Calculated properties

Compound & Symmetry & Functional & Mean atomic volume [A^3/atom] \\
\hline
monoclinic ordered Mg0.5Cd0.5Cl2 & C2/m, No. 12 & PBE+D3(BJ) & 23.7 \\